Calculated properties

compound  symmetry  case  theory  volume [Å3/atom]
orthorhombic Zr<sub>2</sub>HfN  Immm, no. 71  -0.75% biaxial strain in the (001) plane  PBEsol  17.4